Computed values

BaAgSb (space group R3m, No. 160)
functional: r²SCAN+rVV10 shifted to the HSE06 gap
RI at 589 nm (polarization ⊥ c): 3.70
RI at 589 nm (along c): 4.12

TaNi7As2 (space group I4/mmm, No. 139)
functional: r2SCAN
reflectivity (450 nm): 55 %
reflectivity (550 nm): 60 %
reflectivity (633 nm): 63 %
reflectivity (650 nm): 65 %